Calculated properties

GGA-PBEsol run on Ge₃HfO₈ (space group No. 10) finished: bulk modulus = 230 GPa
PET-MAD-S 1.6 (machine-learned potential) run on AgRhHf₄ (space group No. 123) finished: bulk modulus = 120 GPa